Simulation summary

Formula	Space group	Method	Formation energy [eV per atom]
AgCd2AlSe4	I-42m	r2SCAN+rVV10	-0.72
GaAl2P3	Cc	DFT (r2SCAN)	-0.67